{"formula": "copper stannate", "sg": "R32, No. 155", "xc": "r2SCAN+rVV10", "remark": "doubtful: it includes the strain energy of another functional's geometry", "E_f [eV/atom]": -1.4}
{"formula": "Hf₃Si₃N₈", "sg": "C2, No. 5", "xc": "PBE", "remark": "doubtful: it includes the strain energy of another functional's geometry", "E_f [eV/atom]": -1.3}
{"formula": "Ba₈P₄OH₂", "sg": "I4/mmm, No. 139", "xc": "PBEsol", "E_f [eV/atom]": -1.1}
{"formula": "Zr4S5Se3", "sg": "Cm", "xc": "PBEsol", "E_f [eV/atom]": -1.5}
{"formula": "Ga2AlBP4", "sg": "Pm", "xc": "PBE", "E_f [eV/atom]": -0.3}
{"formula": "Co₂CaSrO₄", "sg": "I4/mmm, No. 139", "xc": "PBE", "E_f [eV/atom]": -1.8}
{"formula": "Sn₂Ge₅Si₅", "sg": "P3m1, No. 156", "xc": "LDA", "E_f [eV/atom]": 0.1}
{"formula": "SnGe", "sg": "P6₃/mmc, No. 194", "xc": "LDA", "E_f [eV/atom]": 0.2}
{"formula": "Sn₂Au₃Co₃", "sg": "Pmm2, No. 25", "xc": "PBEsol", "E_f [eV/atom]": 0.2}
{"formula": "NaGaSSe", "sg": "P-6m2", "xc": "PBE+D3", "remark": "doubtful: it includes the strain energy of another functional's geometry", "E_f [eV/atom]": -0.3}
{"formula": "MoHfS₄", "sg": "P6̄m2, No. 187", "xc": "LDA", "remark": "doubtful: it includes the strain energy of another functional's geometry", "E_f [eV/atom]": -1.2}
{"formula": "LiAgCO3", "sg": "Pm", "xc": "PBE", "E_f [eV/atom]": -1.3}
{"formula": "AlInPAs", "sg": "P3m1, No. 156", "xc": "PBEsol", "E_f [eV/atom]": -0.3}
{"formula": "Mn2NiAuBi2", "sg": "R3m", "xc": "PET-OMat-S (machine-learned potential)", "E_f [eV/atom]": 0.1}
{"formula": "Zr₂HfN₃", "sg": "P3̄m1, No. 164", "xc": "PET-OMAD-S (machine-learned potential)", "E_f [eV/atom]": -2.0}
{"formula": "WZ indium arsenide", "xc": "PET-MAD-S 1.6+D3(BJ) (machine-learned potential)", "E_f [eV/atom]": -0.4, "lab value": "InAs (F-43m): formation enthalpy = -58.6 kJ/mol, or -0.304 eV/atom (298 K)"}
{"formula": "Zn₂SeTe", "sg": "P6̄m2, No. 187", "xc": "PW91", "remark": "doubtful: it includes the strain energy of another functional's geometry", "E_f [eV/atom]": -0.3}
{"formula": "MgLi₂Sb", "sg": "P6₃/mmc, No. 194", "xc": "PW91", "E_f [eV/atom]": -0.4}
{"formula": "Ag₃IBr₂", "sg": "P3̄m1, No. 164", "xc": "LDA", "E_f [eV/atom]": -0.5}
{"formula": "V₂ZrN₃", "sg": "P3̄m1, No. 164", "xc": "PET-OMat-S (machine-learned potential)", "E_f [eV/atom]": -1.2}
{"formula": "PbHg₂S₂Se", "sg": "I4̄m2, No. 119", "xc": "PBE+D3(BJ)", "E_f [eV/atom]": -0.3}
{"formula": "ZnCdMgO₃", "sg": "P3m1, No. 156", "xc": "r2SCAN", "E_f [eV/atom]": -1.9}
{"formula": "Cu₂ScPS₂", "sg": "I4/mmm, No. 139", "xc": "PBE", "E_f [eV/atom]": -0.6}
{"formula": "Ga₃AlAs₂Bi₂", "sg": "Cm, No. 8", "xc": "SevenNet-0 (machine-learned potential)", "E_f [eV/atom]": -0.1}